Calculated properties

Within r2SCAN+rVV10, the reaction O-SbCl2* + H2O → O-SbCl(OH)* + HCl (co-reactant's ligand exchange; following O-H* + SbCl3 → O-SbCl2* + HCl; the grafted Sb is bonded to one O of the surface) on silanol-terminated SiO2(101) in the α-cristobalite structure, α_OH = 4.9 OH/nm² (single silanols only) (A = 1.63 nm² per surface cell) (remark: the saddle covers only part of the step) is found to have a ZPE correction to the activation barrier, relative to the adsorbed state of -0.03 eV and a ZPE contribution to the saddle-point energy relative to the separated reactants of 0.09 eV.

one W atom adsorbed on Ru(0001) containing 25 at.% W in the topmost layer was studied in RPBE (remark: the same calculation in r2SCAN+rVV10 missed its lab check on metal adatoms; the added element's arrangement is assumed), where its adsorption energy relative to the free atom (negative = bound) equals -6.471 eV.

Within PBEsol ΔSCF on r2SCAN+rVV10 geometries, an O atom (bonded to C and Ti) of intact adsorbed Ti(OMe)4 on amorphous HfO2 with 6.7 OH groups/nm² (adsorbate coverage of 0.84 per nm²) (remark: its lab check passed, but had no case like this; one small patch, and a learned potential made the glass; a bond of the surface opens) is found to have an O 1s core ionization energy (relative to the vacuum level of the surface with no adsorbate, calibrated using one experimental peak) of 536.47 eV and an O 1s relative binding energy (substrate line set to zero) of 1.96 eV.

Hf-doped layered hexagonal Al0.75Sc0.25N with charge-compensating cation vacancies (Hf on 6.25%, vacancies on 2.08% of cation sites), layers held flat (epitaxial constraint: wurtzite-phase (0001), biaxial strain -3%, single quasirandom configuration, Al32Sc12Hf3N48) was studied in r2SCAN+rVV10, where its Q_Bader(Al), mean equals 2.51 e, its Q_Bader(Sc), mean equals 1.85 e, its Q_Bader(Hf), mean equals 2.33 e and its Q_Bader(N), mean equals -2.28 e.

Within r²SCAN, an added Ir atom in a-SiN:H (H content 20 at.%) (charge state +1, averaged over cells) (remark: the glass is a bond-switching model) is found to have a Bader charge on the iridium (Ir) atom before migration of -0.30 e, a net spin moment at the initial site of the migration path of 0.0 μ_B, a nearest-neighbour distance of Ir in the initial state of migration of 1.56 Å and a strain energy of the glass in the initial state of migration of 5.42 eV.

Within ωB97M-V/SMD//B3LYP-D4, the first transition state in the aqueous cleavage of the Si-O bond of SiH(SiH3)2-OH (a cluster model of silicon) by OH⁻ (3 further explicit waters, etchant at 1 mol/L, associative path; at this point: Si-O forms) is found to have a Wiberg bond order between the central Si and the leaving O of 0.73, a partial charge on the central Si from IAO population analysis of 0.70 e, a leaving-oxygen IAO charge of -0.91 e and a Wiberg bond index of the forming Si–O bond of 0.07.

Within HSE, a Sn substitutional on La (Sn_La) in hexagonal La2O3 in #164 (charge -2, spin 1/2, about C1 symmetry, nucleus: La with 7 O at 2.32 to 2.81 Å, 4.03 Å from the atom with the most spin, mean of 2 alike) (remark: this charge is never the stable one; the isotropic part lacks core polarization) is found to have a ¹³⁹La isotropic hyperfine coupling constant of 16.5 MHz and an anisotropic HF constant b of ¹³⁹La (defined by A∥ = a + 2b) of 2.32 MHz.

Within DD-r2SCAN, a vacancy–Ca defect pair (V_N–Ca_Ga) in hexagonal GaN (ground-state configuration in each charge state) (remark: not checked against measurements) is found to have an algebraically smallest eigenvalue of P_ij, the elastic dipole tensor, in the +2 charge state with E_F at the valence-band edge (positive if the crystal expands) of 12.0 eV, an intermediate principal value of the elastic dipole tensor (positive = expansive) for charge state +2, Fermi level at the VBM of 21.8 eV and a most positive principal value of the elastic dipole tensor for charge state +2, Fermi level pinned at the VBM (positive for an expansive defect) of 22.5 eV.